First-principles data

Task: estimate the r2SCAN+rVV10 result for the band of the bend of CH bonded to two C and Ru (mixed with the C-C stretch of CH bonded to two C and Ru; skeletal bend at CH bonded to two C and Ru; the highest in wavenumber of 6 such; 2 modes per cell) at the reacting site after the step Si-H* + RuCp2 → Si-Ru(C5H5)* + CpH on hydrogen-terminated silicon (100)-(2×1) with one hydrogen atom at each end of every dimer (1.2 nm² cell) (remark: not checked against measurements; this method's intensities are noisy on Si and Ge, and weak ones by twofold or more; the product may have lower forms).
Answer: infrared intensity (per cell, field normal to the surface) 0.2 km/mol

Q: What does rev-vdW-DF2 give for the band of the bend of OH bonded to Si (mixed with the Si-O stretch of OH bonded to Si; the lower in wavenumber of 2 such; one mode per cell) on dehydrated surface of amorphous SiO2 with strained, exposed silicon sites and free OH groups at 1.4 nm⁻² (1.5 nm² cell) (remark: not checked against measurements; one small patch, and a learned potential made the glass)?
A: The infrared intensity (per cell, field normal to the surface) is 3.2 km/mol.